{"formula": "ordered Cd0.125Hg0.125Zn0.75S", "sg": "P3m1", "xc": "PBEsol", "remark": "without LO-TO splitting", "top zone-centre optical mode [cm⁻¹]": 344}
{"formula": "TaNbO5", "sg": "P1", "case": "P1-type order, 67% pairs of dissimilar atoms", "xc": "PBEsol", "remark": "doubtful: the cells may differ in a second way, such as a distortion that only some of them made, so their differences needn't come from the stated change", "volume per atom [Å³ per atom]": 13.8}
{"formula": "ordered W0.5Mo0.5O2", "sg": "Cm", "xc": "rev-vdW-DF2", "volume per atom [Å³ per atom]": 11.3}
{"formula": "SnSi4C", "sg": "Cm", "xc": "MACE-MPA-0 (machine-learned potential)", "bulk modulus B [GPa]": 71}
{"formula": "ordered Cd0.5Hg0.5Se", "sg": "P-4m2", "xc": "PBEsol", "volume per atom [Å³ per atom]": 28.4}
{"formula": "Sc2InN3", "sg": "I4/mmm", "xc": "PBE", "elastic modulus C33 [GPa]": 300.8, "elastic modulus C44 [GPa]": 133.5, "ν_VRH": 0.227, "vL (polycrystal) [km s⁻¹]": 7.827, "vt (polycrystal) [km s⁻¹]": 4.650, "Debye temperature ΘD from the average sound velocity [K]": 668.2}
{"formula": "ordered In0.5Al0.5Sb", "sg": "P3m1", "xc": "WC", "theoretical lowest direct band-gap energy E_dir [eV]": 0.388}
{"formula": "Zn7S4Se3", "sg": "R3m", "case": "+2.4% (0001) biaxial strain, out-of-plane dimension fixed", "xc": "PBEsol", "nearest-neighbor distance averaged over all atoms [Å]": 2.384, "minimum first-shell distance around Se [Å]": 2.444, "d_max from Se to its first coordination shell [Å]": 2.466}